Simulation summary

When Tl3Pr2NdTe6 (space group C2/m) is calculated with hybrid DFT (HSE06) (remark: 4f levels left out), the calculated bandgap energy is 0.94 eV.